Calculated properties

In2Al3As3Bi2 (space group Imm2), on the lattice of In2Al3As3Sb2 / PBEsol / lowest optical phonon at the zone centre (negative if imaginary): 12.77 cm⁻¹
Ag3 Hf2 Ti1 Zr6 (space group Cmmm) / PBEsol / lowest optical phonon at the zone centre (negative if imaginary): 84.04 cm⁻¹
Ge1 O8 Si1 Ti2 (space group I-4m2) / r2SCAN / lowest optical phonon at the zone centre (negative if imaginary): 134.3 cm⁻¹ / mean electronic relative permittivity: 5.442 / long-wavelength refractive index (mean over directions): 2.333 / birefringence (extraordinary less ordinary index): -0.012
Na1 O4 Rb1 Se1 (space group I-4) / SevenNet-l3i5 (machine-learned potential) / lowest optical phonon at the zone centre (negative if imaginary): 28.22 cm⁻¹
Ga1 In2 Na3 O6 (space group P-31m) / r2SCAN / lowest optical phonon at the zone centre (negative if imaginary): 87.00 cm⁻¹ / mean electronic relative permittivity: 3.470 / long-wavelength refractive index (mean over directions): 1.863 / birefringence (extraordinary less ordinary index): -0.197
Ag4 Al1 (space group Immm) / EAM (force field) / lowest optical phonon at the zone centre (negative if imaginary): 52.50 cm⁻¹
Cd3 Hg2 S3 Se2 (space group R3m) / PBEsol / lowest optical phonon at the zone centre (negative if imaginary): 18.23 cm⁻¹ / lattice thermal conductivity across the c axis at 300 K: 1.951 W/(m K)
C2HgN2S2 (space group P21/c), on the lattice of C2HgN2Se2 / rVV10 / lowest optical phonon at the zone centre (negative if imaginary): 18.28 cm⁻¹
Ge2 N4 Sn1 (space group Imma), +1.5% biaxial strain in the (010) plane / r2SCAN / lowest optical phonon at the zone centre (negative if imaginary): 105.0 cm⁻¹ / mean lattice thermal conductivity at 300 K: 21.29 W/(m K) / mean lattice thermal conductivity at 300 K with a single isotope of each element: 22.07 W/(m K)
CdZn4O5 (space group R3m) / MACE-MPA-0 (machine-learned potential) / lowest optical phonon at the zone centre (negative if imaginary): 41.94 cm⁻¹
scandium digermanide (space group Cmcm), +3.6% uniaxial strain along [001], other dimensions held / r2SCAN / lowest optical phonon at the zone centre (negative if imaginary): 78.43 cm⁻¹
Al1 Cu2 Ga1 O4 (space group P-3m1) / PET-OMAD-S (machine-learned potential) / lowest optical phonon at the zone centre (negative if imaginary): 55.48 cm⁻¹ / mean lattice thermal conductivity at 300 K: 22.75 W/(m K) / lattice thermal conductivity across the c axis at 300 K: 21.81 W/(m K) / lattice thermal conductivity along the c axis at 300 K: 24.62 W/(m K) / mean lattice thermal conductivity at 300 K with a single isotope of each element: 23.04 W/(m K)
SnPtS2Se2 (space group P-6m2) / optB86b-vdW / lowest optical phonon at the zone centre (negative if imaginary): 22.27 cm⁻¹
Be2Zn2Se3S (space group Cm) / r2SCAN+D3(BJ) / lowest optical phonon at the zone centre (negative if imaginary): 65.55 cm⁻¹ / mean electronic relative permittivity: 5.811 / long-wavelength refractive index (mean over directions): 2.411
Al5 As1 Sb4 (space group R3m), -1.6% biaxial strain in the (0001) plane / PBEsol / lowest optical phonon at the zone centre (negative if imaginary): 36.50 cm⁻¹ / mean lattice thermal conductivity at 300 K: 24.70 W/(m K) / lattice thermal conductivity across the c axis at 300 K: 26.15 W/(m K) / mean lattice thermal conductivity at 300 K with a single isotope of each element: 25.06 W/(m K)
Ba2CoZnO2Se2 (space group P3m1), on the lattice of Sr2CoZnO2Se2 / SevenNet-0 (machine-learned potential) / lowest optical phonon at the zone centre (negative if imaginary): 50.79 cm⁻¹
Br4 Cs3 Fr1 (space group Cmmm) / PET-MAD-S 1.6 (machine-learned potential) / lowest optical phonon at the zone centre (negative if imaginary): 18.09 cm⁻¹
silicon(IV) sulfide (space group Pnnm) / PBEsol / lowest optical phonon at the zone centre (negative if imaginary): -87.73 cm⁻¹
Al2 Mo1 W1 (space group Pmmm) / PBEsol / lowest optical phonon at the zone centre (negative if imaginary): -109.9 cm⁻¹
As1 I1 Li6 O5 (space group F-43m) / r2SCAN / lowest optical phonon at the zone centre (negative if imaginary): 109.3 cm⁻¹ / mean electronic relative permittivity: 3.086 / long-wavelength refractive index (mean over directions): 1.757 / birefringence (extraordinary less ordinary index): 0.000
Ba2SnPbO6 (space group C2/m) / r2SCAN / lowest optical phonon at the zone centre (negative if imaginary): 40.42 cm⁻¹
lead(II) metasilicate (space group Pm-3m), -4.5% biaxial strain in the (001) plane, other dimensions held / PBEsol / lowest optical phonon at the zone centre (negative if imaginary): 172.3 cm⁻¹ / mean electronic relative permittivity: 6.074 / long-wavelength refractive index (mean over directions): 2.465 [measured: unstrained PbSiO3 (monoclinic): refractive index = 1.961 (at 589 nm, anisotropic crystal)]
Mg5 Te6 Zn1 (space group P-31m), +2% uniaxial strain along [0001] / PBEsol+D3(BJ) / lowest optical phonon at the zone centre (negative if imaginary): 53.44 cm⁻¹
Mo2 Nb4 Ta3 (space group P-3m1), on the lattice of Nb4W3Mo2 / PET-OMAD-S (machine-learned potential) / lowest optical phonon at the zone centre (negative if imaginary): 74.46 cm⁻¹
Pt1 S4 Sn1 (space group P-3m1) / rev-vdW-DF2 / lowest optical phonon at the zone centre (negative if imaginary): 30.44 cm⁻¹
B8 Ca1 Hf1 Nb2 (space group Immm) / PBEsol / lowest optical phonon at the zone centre (negative if imaginary): 151.9 cm⁻¹
S (space group Cmme) / PET-OMat-S+D3(BJ) (machine-learned potential) (remark: doubtful: it relaxed to a cell whose proportions differ from the given one's by over 8%) / lowest optical phonon at the zone centre (negative if imaginary): 72.83 cm⁻¹
L12 titanium trialuminide, -0.5% biaxial strain in the (001) plane / HSE06 / lowest optical phonon at the zone centre (negative if imaginary): 268.1 cm⁻¹
Al1 Ga2 In1 Sb4 (space group Amm2), -3% biaxial strain in the (100) plane / r2SCAN / lowest optical phonon at the zone centre (negative if imaginary): 34.05 cm⁻¹
AlGa3P4 (space group P3m1) / HSE06 / lowest optical phonon at the zone centre (negative if imaginary): 67.99 cm⁻¹
Ge4 Si1 Sn3 (space group Cm) / PET-OMAD-S (machine-learned potential) / lowest optical phonon at the zone centre (negative if imaginary): 28.54 cm⁻¹
Ge1 Li1 Nb1 Os1 (space group F-43m) / r2SCAN / lowest optical phonon at the zone centre (negative if imaginary): 184.0 cm⁻¹ / mean electronic relative permittivity: 21.97 / long-wavelength refractive index (mean over directions): 4.687 / birefringence (extraordinary less ordinary index): 0.000